rev-vdW-DF2 gives SiH₂Cl₂ adsorbed on the Co/Si-terminated (100) surface of CoSi precovered with 3.2 Me-amd per nm² (1.56 nm² cell, Me-amd: N,N'-dimethylacetamidinate) (remark: it may split as it lands; the layer has a lower arrangement that the search missed) a Cl–Si bond distance in the adsorbate of 2.07 Å and a Si–H bond distance in the adsorbate of 1.48 Å.
rev-vdW-DF2 gives Si2Cl6 adsorbed on Si-terminated PtSi(011) (axes b < a < c) precovered with 3.8 CH2CHCH2 per nm² (supercell area of 1.58 nm²) a Cl–Si bond distance in the adsorbate of 2.05 Å and a Si–Si bond distance in the adsorbate of 2.35 Å.